DFT results

Calculations on BiHgSb (space group C2/m) with r2SCAN+rVV10 yield a mass density of 9.72 g/cm³, an energy relative to competing phases of 61 meV atom⁻¹, an E_coh per atom of 1.98 eV/atom and a Fermi-level density of states of 0.22 per eV per atom.
Calculations on SrCaAlVO6 (space group F-43m) with r2SCAN yield a mass density of 4.71 g/cm³, an energy relative to competing phases of 84 meV atom⁻¹ and an E_coh per atom of 6.02 eV/atom.
Experiment gives Ti4SiC3 (P63/mmc) a density of 4.59 g/cm³ (theoretical density from lattice parameters). Calculations on Ti₄SiC₃ (space group R-3m) with r2SCAN yield a mass density of 4.56 g/cm³, an energy relative to competing phases of 40 meV atom⁻¹, an E_coh per atom of 6.68 eV/atom and a Fermi-level density of states of 0.25 per eV per atom.
With r2SCAN, we obtain for VSc₃N₄ (space group P6₃/mmc) a mass density of 4.76 g/cm³, an energy relative to competing phases of 64 meV atom⁻¹ and an E_coh per atom of 6.39 eV/atom.